DFT results

Compound & System & Theory & Remark & Result \\
\hline
Pd at the Σ3 (110) twist grain boundary in bcc Mo & one solute atom per 0.84 nm² & GGA-PBEsol & only its sign in r2SCAN was checked against measurements & Rice-Wang ΔW$_{sep}$ per solute, no solute migration to a better surface site after cleavage (< 0 embrittling) -0.72 eV \\
F at the Σ11 (113)[1-10] symmetric tilt grain boundary in fcc Cu & one solute atom per 0.85 nm² & GGA-PBEsol & only its sign in r2SCAN was checked against measurements & Rice-Wang ΔW$_{sep}$ per solute, no solute migration to a better surface site after cleavage (< 0 embrittling) -1.70 eV \\
Cl-for-Al substitution at the Σ5 (310)[001] STGB of θ-CuAl$_{2}$ & solute concentration at the boundary of 1 atom/0.91 nm² & r²SCAN & not checked against measurements & Rice-Wang ΔW$_{sep}$ per solute, no solute migration to a better surface site after cleavage (< 0 embrittling) -1.86 eV; change in work of separation per area, solute retained at the site exposed by cleavage -0.33 J/m^2; solute segregation energy to the free surface of CuAl$_{2}$, substitutional bulk reference, no migration to another surface site after cleavage (negative favours segregation) -3.16 eV \\
H at the coincidence interface of Ru(0001) with N-terminated WC-type TaN(0001) & one solute atom per 1.01 nm², matched at 16:13 surface cells, rotated by 13.9°, TaN strained by 2.2% and 2.2% & GGA-PBEsol & the same calculation in r2SCAN missed its lab check; an idealized interface, with no sites tried inside the TaN; the fracture surfaces are metastable & Rice-Wang change in work of separation per solute atom, solute on the Ru fracture surface (negative if embrittling) -0.92 eV \\
Ti impurity at the coincidence interface of (110)-oriented Mo and (0001)-oriented Ru & areal solute density 1/1.05 nm⁻², commensurate 15:16 surface cells, θ = 24.7°, ε(Ru) = 3%, 0.9% & GGA-PBEsol & the same calculation in r2SCAN missed its lab check; an idealized interface, with no sites tried inside the Ru & Rice-Wang change in work of separation per solute atom, solute on the Ru fracture surface (negative if embrittling) 0.16 eV \\
F atom in an interstitial site at the Σ11 (113) symmetric tilt grain boundary with tilt axis [1$\bar{1}$0] in fluorite NiSi$_{2}$ & solute concentration at the boundary of 1 atom/0.72 nm² & GGA-PBEsol & not checked against measurements & change in ideal work of separation per segregant atom, Rice-Wang thermodynamic model, segregant at its most favourable site on either fracture surface (negative if embrittling) -1.13 eV \\
C interstitial at the Σ5 (310)[001] symmetric tilt grain boundary in CsCl-type NiAl & solute concentration at the boundary of 1 atom/0.78 nm² & r²SCAN & not checked against measurements; the host has moments that may be an artifact & change in ideal work of separation per segregant atom, Rice-Wang thermodynamic model, segregant at its most favourable site on either fracture surface (negative if embrittling) -0.57 eV; W$_{sep}$(segregated) − W$_{sep}$(clean), solute at the lowest-energy site on either fracture surface -0.12 J/m^2; fracture-surface segregation energy, lowest over the sites of both surfaces, relative to interstitial solute in bulk NiAl (negative = attractive) -2.57 eV \\
Sc-site S at the [001] symmetric tilt Σ5 (210) boundary in the L1₂ intermetallic Al$_{3}$Sc & solute concentration at the boundary of 1 atom/1.12 nm² & r²SCAN & not checked against measurements; a lower, rearranged form isn't counted & change in ideal work of separation per segregant atom, Rice-Wang thermodynamic model, segregant at its most favourable site on either fracture surface (negative if embrittling) -1.34 eV; W$_{sep}$(segregated) − W$_{sep}$(clean), solute at the lowest-energy site on either fracture surface -0.19 J/m^2; surface segregation energy from a substitutional site in bulk Al$_{3}$Sc, solute at its most stable site on either fracture surface (negative if bound) -2.65 eV \\